{"compound": "Sn2SiGeO8", "space_group": "Pm", "method": "PBEsol+D3", "remark": "doubtful: it includes the strain energy of another functional's geometry", "energy of mixing from SnSiO4 and SnGeO4 in the Pmn21 structure [meV/atom]": 3.363}